C interstitial near the nitrided SiO<sub>2</sub>/4H-SiC interface on the polar (0001) and (000-1) faces, 2.2 Å into the amorphous SiO2 from interface 2, the C face, (000-1), of 4H-SiC against nitrided SiO2, bonded to 1 O + 1 Si at charge +2, bonded to 1 O + 2 Si at charge -2
functional: HSE06 hybrid DFT
remark: one site in one model; a metastable level; includes a wider rearrangement of the stack; not converged with the cell's size; this method missed its lab check
transition level above valence band of 4H-SiC (+2/+1): 1.53 eV
transition level below conduction band of 4H-SiC (+2/+1): 1.60 eV
transition level above valence band of amorphous SiO2 (+2/+1): 3.82 eV
transition level below conduction band of amorphous SiO2 (+2/+1): 3.65 eV